Computed values

Task: estimate the PET-OMat-S (machine-learned potential) result for Ti_Ca in orthorhombic Ca2AgGa6Sn (No. 21) (1-in-6 replacement).
Answer: substitution energy 2.50 eV

Task: estimate the HSE06 result for Cd_Zn in tetragonal spinel ZnV2O4 (1-in-4 replacement) (remark: not the ground state).
Answer: density of states within about 0.4 eV of the Fermi level 0.001 states/eV per atom, net spin moment of the cell 16 μB and largest spin moment on one atom 1.667 μB

Task: estimate the mBJ result for InAl2Ga3Se5S (Cm) (remark: doubtful).
Answer: mean electron mass 0.47 m_e

Task: estimate the PBEsol result for La6Pd12PtZn4 (Im-3m) (far pair).
Answer: density of states within about 0.4 eV of the Fermi level 0.381 states/eV per atom and interaction energy of the pair (negative for attraction) -0.008 eV